DFT results

SiSF8 (P-4), (100) surface / r2SCAN+rVV10 / ionization potential 9.4 eV
YbBe8As2P4 (Immm), (107) surface / DFT-r2SCAN / ionization potential 3.6 eV
orthorhombic Zn2NI(102) surface (Pbca, orthorhombic) / r2SCAN+rVV10 / ionization potential 5.5 eV
rhombohedral Bi2OF4(0001) surface (R-3m, rhombohedral) / r2SCAN+rVV10 / ionization potential 6.6 eV
rhombohedral B2AsP(11-20) surface (R3m, rhombohedral) / r2SCAN+rVV10 / ionization potential 5.5 eV
TaNb3O6 (R-3), (10-11) surface / DFT-r2SCAN / ionization potential 4.5 eV
CsRbMgHg2Te4 (Ima2), (010) surface / r2SCAN+rVV10 / ionization potential 4.9 eV
monoclinic Cs5KTi2O7(101) surface (P21, monoclinic) / DFT-r2SCAN / ionization potential 3.1 eV
rhombohedral ordered Mg0.5Zn0.5Se(11-20) surface (R3m, rhombohedral) / r2SCAN+rVV10 / ionization potential 6.2 eV
trigonal BiRh3S6(0001) surface (P-31c, trigonal) / r2SCAN+rVV10 / ionization potential 4.3 eV
tetragonal ordered Hf0.5Ti0.5O2(100) surface (I41/amd, tetragonal) / DFT-r2SCAN / ionization potential 7.4 eV
monoclinic nickel(II) metavanadate (NiV2O6) (P21/c, monoclinic), (11-1) face / r2SCAN+U / ionization potential 7.7 eV